We ran r²SCAN on Ga4P2SbAs (Cm) (1 + 1 superlattice) and found that its mean interatomic distance between arsenic and its 4 nearest neighbouring atoms is 2.464 Å and its mean interatomic distance between antimony and its 4 nearest neighbouring atoms is 2.569 Å.